Compound & Symmetry & Case & Theory & Remark & Result \\
\hline
formation of NiCl and GeH$_3$Cl from NiCl$_2$ and GeH$_3$ via gas-phase abstraction & - & - & ωB97X-D3(BJ) & - & entropy change of the reaction at 298 K and 1 bar -7.8 J/(mol K); ΔZPE_rxn 8.0 kJ/mol \\
bixbyite In2O3 & Ia-3 & As on O's site, net spin 1 μB at charge +4 and 0 μB at charge +3 & r²SCAN & it has rearranged away from the named sites; one charge is never the lowest (negative U); from an extrapolated curve; such barriers missed their lab check, and real ones can be far lower & classical barrier for electron capture at charge state +4 (configuration-coordinate diagram) 0.01 eV \\
Cu$_2$O & Pn$\bar{3}$m & vacancy–zinc complex (V$_\text{O}$–Zn$_\text{Cu}$), in its lowest form at each charge & DD-r2SCAN & not checked against measurements & trace of the relaxation volume tensor for q = -1, E$_F$ at the VBM -13.6 Å3; relaxation volume for q = -1, E$_F$ at the CBM -16.9 Å3; lower bound over defect orientations of the formation energy change per unit tensile biaxial strain in the (001) plane, charge -1, Fermi level at VBM 24 meV/%; biaxial strain coefficient of the defect formation energy ((001) plane, tensile positive), highest value over all orientations, charge state -1, Fermi energy at the valence-band edge 32 meV/%; rate of change of the formation energy with uniaxial-stress tensile strain along [110], q = -1, Fermi energy at the valence band edge, lowest value over orientations -11 meV/%; maximum strain derivative of the defect formation energy over orientations, uniaxial tension along [110], charge state -1, Fermi level at the VBM 24 meV/% \\
4H-SiC & - & beryllium dopant on a carbon site, 4H polytype, charge -1, spin 1/2, on the quasi-cubic site of C, about Cs symmetry, nucleus: Si with 4 C at 1.89 to 1.91 Å, 3.15 Å from the atom with the most spin & r2SCAN on HSE06 geometries & - & Voronoi spin population of the atom 0.004 electrons \\
amorphous In-Ga-Zn-O (In:Ga:Zn = 5:1:6) & - & O atom (bonded to 3 In and 1 Zn; 2.64 Å from the defect) at interstitial H (charge +1; as a hydroxyl; nearest metals In at 2.6 Å, Zn at 2.7 Å, In at 2.8 Å, In at 2.8 Å and Ga at 2.9 Å) & r²SCAN & not checked against measurements; a learned potential made the glass; without the cell's charged background, about 0.2 eV higher per unit of positive charge; with the core hole its sign may differ & initial-state ΔBE(O 1s) vs. the O mean in the defect-free film -0.09 eV; initial-state O 1s core-level binding energy shift relative to the same atom in the defect-free structure 0.23 eV \\
bulk BAs (F-43m) in which 1.56% of the arsenic sites are occupied by germanium (impurity density 5.7×10²⁰ cm⁻³) & - & periodic array of neutral dopants, at the undoped r2SCAN lattice, no spin-orbit coupling & TASK on r2SCAN geometries & not checked against measurements & penetration of the Fermi level into the valence band of the impurity-free host with as many holes in a uniform negative background 0.285 eV \\
(110) CaTiO$_3$/CaHfO$_3$ perovskite SL & - & 1 and 1 cation planes in turn, stress-free, space group P21/c & r2SCAN+rVV10 & not checked against measurements & O character of the VBM 0.94; Ti-projected weight of the conduction band edge 0.80; Hf-projected weight of the conduction band edge 0.13; O-projected weight of the conduction band edge 0.05 \\
rutile SnO$_2$ & - & chromium dopant on a tin site, charge +2, spin 1, about C2v symmetry, nucleus: O with 2 Sn at 2.21 Å and 1 Cr at 2.26 Å, 2.26 Å from the atom with the most spin & HSE06 & - & N$_p$↑ − N$_p$↓ in the atom's PAW sphere 0.731 electrons \\
bare CoSi2(111), ending in a Si-Co-Si trilayer & - & ordered monolayer of the carboxylic acid C13H26O2 (R-COOH → RCOO* + ½ H2, R = dodecyl) & optB88-vdW on rev-vdW-DF2 geometries & this kind of calculation missed its lab check; at one density or more, includes a rearrangement of the surface & surface density that minimises the energy per adsorbed molecule (3.28, 4.1 and 5.47 compared) 4.10 molecules/nm² \\
clean GaAs(110) surface & - & C atom (bonded to 3 H and Si; one of 2 alike) of intact adsorbed SiMe2(NMe2)2, coverage 0.74 per nm² & r2SCAN on r2SCAN+rVV10 geometries & - & atoms-in-molecules (AIM) charge on C in the ground state -0.72 e; net Bader charge of the core-ionized carbon atom, core-hole charge included -1.42 e; change in adsorbate Bader electron population from the ground state to the core-hole state (overestimates electron transfer) 0.13; CLS_max − CLS_min for C 1s over like atoms (initial state) 0.16 eV \\
gaseous GaEt3 & - & name: triethylgallium (TEGa) & binary-encounter-Bethe (BEB) theory on G0W0 levels//ωB97X-D3(BJ) & this method missed its lab check & total electron-impact ionization cross section at the peak 21.9 Å² \\
ZrSi$_2$ & Cmcm & vacancy-assisted niobium migration, on Zr's site, paired with a vacancy of Zr, axes c < a < b & RPBE on r2SCAN geometries & not checked against measurements; activation energies built on it missed their lab check & migration energy in the (010) plane 5.04 eV; E$_m$ (3D), upper bound 5.40 eV; E$_{saddle}$,max (solute hops) − E$_{min}$ (solute–vacancy pair) 5.04 eV \\
the reaction CHCHC* → CHC* + CH* on Si/Ti-terminated Ti5Si3(0001) & - & - & rev-vdW-DF2 & not checked against measurements; the program warned about an electronic state & reaction energy relative to isolated adsorbed species, without coadsorbate interactions -0.87 eV \\
GaN & - & fluorine–iron complex (F$_\text{i}$–Fe$_\text{Ga}$), net spin 3 μB at charge +1 and 4 μB at charge 0, in a metastable form at charge +1 & HISS + one-dimensional multiphonon theory with HSE06 coupling & the same atoms are lower as another defect; the pair isn't bound at some charges; from an extrapolated curve; near or past the s-wave limit, so it only shows fast capture; such values missed their lab check badly, and real capture can be far faster & direct multiphonon hole capture cross-section at 300 K, charge state 0 3.6e-14 cm² \\
α-cristobalite SiO$_2$(101) surface with 4.9 NH$_2$ groups per nm² & - & etch step (*O)2SiF2 + HF(g) + NH3(g) → (*O)SiF3 + *OH + NH3(g) (HF breaking the Si-O back bond, with NH3 as the proton's relay; once the site has reacted with 1 HF), 1.63 nm² cell & HSE06-D3(BJ)//r2SCAN+rVV10 & r2SCAN+rVV10 missed its lab check on barriers; the products lie above the transition state; the saddle covers only part of the step; the surface is metastable, as it has a lower form & intrinsic activation barrier (referenced to the adsorbed reactants) 0.49 eV; barrier height relative to the separated reactants -0.70 eV \\
interstitial H in amorphous Sn-Zn oxide (Sn:Zn = 1:1) & - & 155-atom sample no. 2, Fermi level at the conduction band minimum, against ½H2 & DD-PBE0 & a learned potential made the glass; not checked against measurements & formation energy at the most stable site in charge state +1 -0.95 eV \\